Simulation summary

formula	symmetry	case	functional	remark	calculated width of the largest electronic gap close to E$_{F}$ [eV]
Ag2CuPTe4	I-4	Zn substituting for Cu, 1 in 4	DFT-HSE06	doubtful	0.511